Relaxed structures from a DFT study of Ga on Si's site at the C core of the 90° Shockley partial in SiC (F-43m)

They can include metastable forms and reference structures, such as a clean host or a free molecule. Learned potentials proposed many of the starting structures, and made any amorphous part.

The defect in the dipole's cell (C288GaSi287, charge -1), relaxed in r2SCAN:
576
Lattice="15.0888 -15.1411 0.0158 16.9147 15.1411 -0.0209 0 0 12.3218" pbc="T T T"
C 8.445 -7.872 0.013
Si 15.608 -7.254 0.006
C 15.643 -5.364 0.006
C 20.928 -5.384 0.009
Si 22.703 -4.781 0.026
Si 6.6 -4.693 0.009
Si 17.431 -4.735 0.005
C 22.756 -2.903 0.029
C 27.844 -2.918 0.004
C 6.523 -2.801 0.004
C 12.193 -2.822 0
C 17.532 -2.848 0.002
Si 2.873 -2.195 0.009
Si 14.032 -2.197 0.004
C 2.616 -0.308 0.03
C 14.29 -0.314 0.005
Si 0.81 0.321 0.001
Si 6.05 0.362 0.015
C 16.278 2.21 0
C 27.276 2.165 -0.001
Si 18.085 2.839 -0.001
Si 12.825 2.898 0.001
C 18.155 4.732 0.002
C 23.551 4.7 0.019
C 12.868 4.764 0.007
Si 25.355 5.339 0.002
Si 14.631 5.377 0.004
Si 19.955 5.351 0.007
C 9.34 7.241 -0.001
C 14.637 7.254 0.007
C 19.968 7.253 0.002
Si 11.103 7.856 0.022
Si 16.401 7.887 0
Si 21.757 7.889 0.005
C 16.364 9.774 -0.005
C 21.73 9.792 -0.006
Si 12.825 10.357 0.005
Si 18.127 10.409 -0.009
C 18.031 12.298 -0.017
Si 10.913 0.501 0.139
Si 23.567 2.766 0.072
C 11.079 9.717 0.051
Si 24.532 -2.306 0.172
C 25.11 -0.522 0.54
Si 8.813 0.506 1.165
C 26.613 -0.498 1.295
C 9.409 -2.729 1.448
C 13.054 -12.934 1.542
Si 14.813 -12.296 1.547
C 14.739 -10.406 1.546
C 20.032 -10.368 1.53
Si 11.136 -9.792 1.548
Si 16.506 -9.772 1.546
C 11.136 -7.875 1.545
C 16.49 -7.887 1.545
C 21.777 -7.884 1.539
Si 18.26 -7.253 1.545
Si 12.932 -7.249 1.547
C 18.286 -5.376 1.545
C 7.55 -5.292 1.546
C 12.967 -5.349 1.547
Si 20.061 -4.759 1.548
Si 9.367 -4.658 1.507
Si 14.771 -4.728 1.547
C 20.132 -2.888 1.543
C 14.875 -2.837 1.549
Si 16.694 -2.205 1.542
Si 11.337 -2.15 1.527
C 22.077 -0.431 1.501
C 16.929 -0.32 1.529
Si 18.761 0.304 1.504
Si 30.171 0.312 1.507
C 3.261 2.229 1.532
C 13.648 2.219 1.542
C 18.964 2.196 1.531
C 8.449 2.319 1.466
Si 15.427 2.848 1.543
Si 20.808 2.796 1.538
Si 26.27 2.754 1.547
Si 4.983 2.904 1.516
Si 10.2 2.947 1.526
C 15.496 4.736 1.544
C 20.85 4.708 1.543
C 26.262 4.694 1.534
C 10.22 4.795 1.54
Si 6.698 5.402 1.508
Si 11.99 5.381 1.546
Si 17.278 5.366 1.542
C 17.291 7.258 1.541
C 22.668 7.258 1.547
Si 13.748 7.874 1.547
Si 19.073 7.889 1.54
C 13.714 9.749 1.548
C 19.041 9.787 1.534
Si 15.461 10.396 1.535
Si 20.82 10.432 1.534
C 15.37 12.281 1.521
Si 17.107 12.931 1.521
C 16.888 14.822 1.516
Si 23.547 -7.29 1.553
Si 7.545 -7.227 1.557
C 23.541 -5.445 1.563
Si 25.287 -4.823 1.631
C 3.824 -2.812 1.553
Si 21.905 -2.276 1.557
Si 26.96 -2.325 1.552
Si 5.609 -2.143 1.567
C 5.336 -0.256 1.612
C 11.755 -0.298 1.59
Si 3.48 0.343 1.562
Si 13.499 0.328 1.56
C 24.435 2.216 1.64
Si 22.66 5.33 1.566
C 11.989 7.242 1.557
C 25.254 -2.982 1.731
Ga 23.94 0.232 1.902
C 9.091 -0.276 2.893
Si 27.386 0.268 2.95
Si 8.6 -2.102 3.021
C 29.275 -0.335 3.006
Si 21.337 0.251 3.022
Si 7.578 2.948 3.015
C 7.58 4.801 3.043
C 15.716 -12.926 3.086
Si 17.464 -12.287 3.091
C 12.053 -10.418 3.085
C 17.396 -10.404 3.086
Si 13.834 -9.782 3.086
Si 19.15 -9.762 3.081
C 8.444 -7.875 3.095
C 13.824 -7.886 3.085
C 19.131 -7.891 3.084
Si 15.607 -7.257 3.085
Si 20.895 -7.275 3.082
Si 10.237 -7.227 3.082
C 15.643 -5.368 3.085
C 20.9 -5.423 3.088
C 10.257 -5.298 3.07
Si 22.666 -4.843 3.096
Si 12.08 -4.702 3.086
Si 17.429 -4.737 3.085
Si 6.651 -4.635 3.092
C 22.659 -3.025 3.098
C 17.526 -2.852 3.084
C 27.849 -2.905 3.1
C 12.162 -2.804 3.097
C 6.645 -2.667 3.09
Si 2.865 -2.198 3.086
Si 14.022 -2.191 3.092
Si 19.319 -2.228 3.081
C 2.624 -0.307 3.085
C 14.292 -0.308 3.114
C 19.526 -0.341 3.07
Si 0.822 0.322 3.067
Si 10.863 0.347 3.092
Si 16.102 0.321 3.089
C 11.015 2.237 3.061
C 16.286 2.21 3.08
C 21.67 2.152 3.095
C 27.246 2.171 3.06
C 5.823 2.351 3.067
Si 18.092 2.836 3.075
Si 29.03 2.819 3.057
Si 12.791 2.854 3.077
C 12.847 4.734 3.084
C 18.161 4.733 3.079
C 23.546 4.696 3.133
Si 25.354 5.334 3.082
Si 9.343 5.4 3.075
Si 14.62 5.362 3.083
Si 19.961 5.354 3.082
C 14.629 7.243 3.085
C 9.339 7.251 3.084
C 19.978 7.264 3.079
Si 11.107 7.848 3.102
Si 16.397 7.882 3.08
Si 21.772 7.906 3.084
C 11.091 9.697 3.129
C 16.36 9.769 3.075
C 21.762 9.832 3.074
Si 12.825 10.36 3.093
Si 18.123 10.406 3.072
C 18.026 12.295 3.062
Si 14.461 12.918 3.052
Si 6.014 0.501 3.214
Si 23.556 2.759 3.167
Si 24.332 -2.332 3.302
C 23.789 -0.577 3.891
Si 8.106 0.511 4.25
C 22.261 -0.513 4.445
C 26.719 -0.384 4.54
C 8.438 2.32 4.55
C 13.04 -12.938 4.618
Si 14.807 -12.301 4.625
C 14.735 -10.41 4.627
C 20.03 -10.365 4.63
Si 11.149 -9.781 4.626
Si 16.503 -9.775 4.626
C 11.14 -7.871 4.621
C 16.488 -7.89 4.626
C 21.778 -7.883 4.623
Si 18.258 -7.257 4.623
Si 23.547 -7.283 4.639
Si 7.543 -7.23 4.635
Si 12.934 -7.248 4.624
C 12.97 -5.351 4.622
C 18.282 -5.381 4.626
C 23.544 -5.433 4.647
C 7.548 -5.297 4.632
Si 20.056 -4.771 4.626
Si 9.363 -4.661 4.622
Si 14.773 -4.73 4.625
C 20.12 -2.904 4.628
C 3.807 -2.831 4.621
C 14.88 -2.842 4.626
C 9.401 -2.733 4.619
Si 21.888 -2.334 4.622
Si 26.954 -2.276 4.627
Si 16.694 -2.206 4.624
Si 5.574 -2.144 4.627
C 16.928 -0.321 4.627
Si 3.418 0.335 4.644
Si 13.435 0.339 4.649
Si 18.734 0.31 4.609
Si 30.15 0.309 4.563
C 3.255 2.228 4.62
C 13.636 2.221 4.622
C 18.95 2.202 4.62
Si 15.425 2.845 4.619
Si 20.786 2.812 4.618
Si 26.337 2.805 4.632
Si 4.979 2.909 4.619
Si 10.194 2.901 4.599
C 15.494 4.733 4.622
C 20.841 4.719 4.628
C 26.281 4.715 4.618
C 10.216 4.766 4.61
Si 22.649 5.344 4.647
Si 6.699 5.4 4.594
Si 11.985 5.37 4.627
Si 17.277 5.363 4.62
C 11.987 7.234 4.639
C 17.29 7.254 4.62
C 22.663 7.265 4.631
Si 13.747 7.867 4.627
Si 19.071 7.885 4.619
C 13.716 9.74 4.627
C 19.037 9.78 4.612
Si 15.461 10.396 4.614
Si 20.814 10.422 4.612
C 15.37 12.286 4.599
Si 17.108 12.932 4.599
C 16.89 14.824 4.58
Si 25.303 -4.831 4.686
C 25.285 -2.992 4.745
Si 11.293 -2.153 4.652
C 5.163 -0.282 4.68
C 11.572 -0.269 4.695
C 24.561 2.145 4.743
Si 24.972 0.253 4.982
C 7.824 -0.283 5.96
C 10.27 -5.326 6.15
Si 8.318 -2.137 6.093
C 19.617 -0.341 6.114
C 29.361 -0.34 6.119
Si 21.496 0.248 6.057
Si 27.561 0.259 6.073
C 21.688 2.153 6.142
C 5.874 2.256 6.144
Si 29.042 2.828 6.15
Si 7.588 2.934 6.102
C 7.579 4.788 6.129
Si 9.345 5.386 6.149
C 18.031 12.298 6.143
Si 14.469 12.907 6.139
C 15.711 -12.927 6.167
Si 17.458 -12.285 6.17
C 12.055 -10.414 6.168
C 17.396 -10.398 6.167
Si 13.836 -9.779 6.168
Si 19.149 -9.743 6.163
C 8.442 -7.879 6.175
C 13.823 -7.883 6.166
C 19.137 -7.871 6.164
Si 15.607 -7.255 6.167
Si 20.908 -7.254 6.163
Si 10.24 -7.24 6.162
C 15.642 -5.365 6.167
C 20.928 -5.384 6.169
Si 22.703 -4.785 6.185
Si 6.599 -4.693 6.17
Si 12.089 -4.715 6.162
Si 17.431 -4.735 6.166
C 22.754 -2.903 6.189
C 27.846 -2.918 6.167
C 6.523 -2.802 6.165
C 12.192 -2.823 6.162
C 17.531 -2.848 6.166
Si 2.873 -2.195 6.169
Si 14.031 -2.197 6.165
Si 19.331 -2.224 6.159
C 2.617 -0.308 6.19
C 14.288 -0.314 6.167
Si 0.811 0.321 6.16
Si 16.089 0.322 6.156
Si 6.05 0.361 6.176
C 16.278 2.21 6.161
C 27.27 2.157 6.161
C 11.071 2.346 6.154
Si 18.084 2.84 6.157
Si 23.545 2.753 6.222
Si 12.825 2.898 6.162
C 18.154 4.733 6.163
C 23.548 4.685 6.189
C 12.868 4.763 6.167
Si 25.351 5.33 6.161
Si 14.631 5.377 6.164
Si 19.953 5.351 6.165
C 9.341 7.239 6.16
C 14.637 7.254 6.167
C 19.967 7.253 6.163
Si 11.105 7.85 6.183
Si 16.401 7.887 6.16
Si 21.756 7.889 6.167
C 11.083 9.708 6.211
C 16.364 9.774 6.155
C 21.73 9.792 6.156
Si 12.826 10.355 6.166
Si 18.127 10.408 6.152
Si 24.526 -2.315 6.324
Si 10.912 0.501 6.299
C 25.078 -0.493 6.793
Si 8.812 0.505 7.326
C 26.605 -0.493 7.483
C 9.408 -2.731 7.609
C 8.449 2.319 7.627
C 13.056 -12.934 7.702
Si 14.815 -12.296 7.707
C 14.74 -10.405 7.707
C 20.032 -10.368 7.691
Si 11.131 -9.804 7.71
Si 16.507 -9.771 7.707
C 11.13 -7.885 7.706
C 16.492 -7.885 7.706
C 21.777 -7.884 7.7
Si 12.929 -7.254 7.708
Si 18.263 -7.251 7.705
Si 23.548 -7.293 7.713
Si 7.544 -7.23 7.718
C 12.965 -5.352 7.708
C 18.292 -5.37 7.706
C 23.543 -5.447 7.722
C 7.549 -5.295 7.707
Si 20.069 -4.753 7.709
Si 9.366 -4.66 7.668
Si 14.771 -4.73 7.708
C 20.148 -2.871 7.705
C 3.824 -2.812 7.714
C 14.875 -2.837 7.711
Si 21.927 -2.273 7.718
Si 26.967 -2.33 7.717
Si 11.336 -2.151 7.688
Si 16.693 -2.205 7.704
Si 5.609 -2.143 7.727
C 22.17 -0.384 7.658
C 16.928 -0.319 7.693
Si 3.481 0.344 7.722
Si 13.497 0.328 7.722
Si 18.756 0.309 7.666
Si 30.176 0.312 7.664
C 3.262 2.229 7.692
C 13.647 2.219 7.704
C 18.96 2.198 7.693
Si 26.269 2.725 7.709
Si 15.427 2.849 7.704
Si 20.799 2.801 7.697
Si 4.983 2.904 7.676
Si 10.2 2.946 7.686
C 15.496 4.736 7.705
C 20.847 4.709 7.705
C 26.245 4.668 7.696
C 10.22 4.794 7.701
Si 22.656 5.328 7.727
Si 6.698 5.402 7.669
Si 11.991 5.379 7.707
Si 17.277 5.367 7.703
C 11.991 7.24 7.719
C 17.291 7.259 7.702
C 22.667 7.255 7.709
Si 13.748 7.872 7.708
Si 19.072 7.89 7.701
C 13.715 9.747 7.709
C 19.041 9.787 7.695
Si 15.462 10.395 7.696
Si 20.82 10.432 7.694
C 15.373 12.28 7.681
Si 17.109 12.93 7.681
C 16.891 14.821 7.673
Si 25.293 -4.836 7.787
C 5.337 -0.256 7.772
C 11.753 -0.299 7.751
C 24.384 2.11 7.817
C 25.264 -2.994 7.874
Si 23.921 0.23 8.041
C 9.09 -0.276 9.054
Si 27.417 0.265 9.113
C 15.718 -12.926 9.246
C 12.053 -10.42 9.246
C 17.397 -10.402 9.247
Si 13.835 -9.782 9.246
Si 19.151 -9.76 9.242
C 13.824 -7.886 9.246
C 19.133 -7.889 9.244
Si 15.609 -7.256 9.246
Si 20.897 -7.273 9.243
Si 10.236 -7.23 9.243
C 15.645 -5.366 9.246
C 20.904 -5.418 9.248
C 10.256 -5.3 9.231
Si 12.079 -4.703 9.248
Si 17.433 -4.735 9.246
C 17.533 -2.848 9.244
Si 2.866 -2.197 9.247
Si 19.328 -2.224 9.243
Si 8.599 -2.102 9.181
C 2.625 -0.306 9.245
C 19.544 -0.336 9.222
C 29.293 -0.336 9.164
Si 0.824 0.323 9.227
Si 16.099 0.323 9.249
Si 21.345 0.265 9.191
C 11.015 2.237 9.222
C 16.284 2.211 9.241
C 27.25 2.166 9.218
C 5.823 2.351 9.228
Si 18.09 2.839 9.238
Si 29.034 2.82 9.216
Si 7.579 2.948 9.176
Si 12.79 2.854 9.239
C 12.847 4.734 9.246
C 18.16 4.735 9.241
C 7.581 4.801 9.204
Si 25.353 5.328 9.245
Si 9.344 5.4 9.236
Si 14.62 5.362 9.245
Si 19.959 5.355 9.245
C 14.63 7.243 9.247
C 9.339 7.251 9.245
C 19.977 7.264 9.24
Si 16.397 7.881 9.242
Si 21.771 7.907 9.244
C 16.36 9.769 9.237
C 21.761 9.832 9.234
Si 18.124 10.406 9.233
C 18.026 12.295 9.223
Si 14.466 12.917 9.213
Si 17.465 -12.286 9.251
C 8.442 -7.88 9.255
Si 22.671 -4.845 9.256
Si 6.651 -4.635 9.252
C 22.676 -3.021 9.254
C 27.852 -2.907 9.262
C 12.161 -2.805 9.258
C 6.645 -2.667 9.251
Si 14.021 -2.191 9.253
C 14.29 -0.308 9.274
Si 10.862 0.347 9.253
C 21.661 2.156 9.261
Si 23.539 2.756 9.35
C 23.547 4.685 9.288
Si 11.109 7.847 9.264
C 11.093 9.696 9.29
Si 12.827 10.358 9.255
Si 24.359 -2.349 9.43
Si 6.013 0.501 9.375
C 23.849 -0.514 9.896
Si 8.105 0.511 10.411
C 22.306 -0.504 10.577
C 26.757 -0.379 10.686
Si 30.16 0.31 10.725
C 8.438 2.32 10.711
C 16.896 14.824 10.74
C 13.043 -12.936 10.778
Si 14.81 -12.3 10.785
C 14.737 -10.408 10.787
C 20.03 -10.364 10.791
Si 11.151 -9.78 10.788
Si 16.505 -9.774 10.787
C 11.141 -7.869 10.782
C 16.49 -7.887 10.787
C 21.779 -7.882 10.783
Si 18.26 -7.254 10.785
Si 23.548 -7.282 10.801
Si 7.543 -7.229 10.795
Si 12.936 -7.247 10.785
C 12.971 -5.351 10.782
C 18.287 -5.377 10.787
C 23.545 -5.432 10.808
C 7.548 -5.296 10.791
Si 20.063 -4.766 10.788
Si 25.301 -4.826 10.844
Si 9.363 -4.661 10.783
Si 14.775 -4.729 10.785
C 20.135 -2.894 10.786
C 3.807 -2.83 10.782
C 14.882 -2.841 10.786
C 9.401 -2.732 10.779
Si 21.911 -2.329 10.781
Si 26.957 -2.27 10.789
Si 11.293 -2.153 10.812
Si 16.696 -2.205 10.784
Si 5.574 -2.144 10.788
C 5.163 -0.282 10.841
C 16.93 -0.319 10.782
Si 3.418 0.335 10.805
Si 13.434 0.34 10.81
Si 18.736 0.312 10.767
C 3.255 2.229 10.781
C 13.636 2.221 10.784
C 18.95 2.204 10.781
Si 15.424 2.846 10.781
Si 20.785 2.813 10.791
Si 26.342 2.806 10.794
Si 4.979 2.91 10.78
Si 10.195 2.902 10.76
C 15.494 4.734 10.784
C 20.842 4.719 10.789
C 26.283 4.716 10.779
C 10.216 4.766 10.771
Si 22.65 5.346 10.808
Si 6.7 5.401 10.755
Si 11.984 5.371 10.789
Si 17.277 5.363 10.782
C 11.987 7.235 10.801
C 17.29 7.255 10.781
C 22.663 7.266 10.787
Si 13.748 7.867 10.789
Si 19.071 7.885 10.781
C 13.717 9.74 10.789
C 19.037 9.78 10.773
Si 15.461 10.396 10.776
Si 20.814 10.423 10.773
C 15.371 12.285 10.761
Si 17.11 12.932 10.76
C 25.279 -2.983 10.897
C 11.572 -0.269 10.856
C 24.565 2.145 10.895
Si 25.008 0.253 11.113
C 7.824 -0.283 12.121
Si 21.51 0.247 12.236
Si 27.576 0.265 12.23
C 15.71 -12.926 12.328
Si 17.458 -12.285 12.331
C 12.059 -10.41 12.329
C 17.396 -10.398 12.328
Si 13.838 -9.777 12.329
Si 19.149 -9.743 12.324
C 13.825 -7.881 12.327
C 19.138 -7.871 12.325
Si 20.908 -7.254 12.324
Si 10.242 -7.236 12.324
C 10.272 -5.323 12.31
Si 12.09 -4.713 12.323
Si 19.333 -2.223 12.319
Si 8.318 -2.136 12.253
C 19.614 -0.341 12.261
C 29.373 -0.337 12.277
Si 16.091 0.321 12.316
C 21.702 2.154 12.306
C 5.874 2.256 12.305
C 11.071 2.346 12.315
Si 29.044 2.831 12.31
Si 7.588 2.935 12.263
C 7.579 4.789 12.29
Si 9.345 5.388 12.31
Si 14.468 12.909 12.301
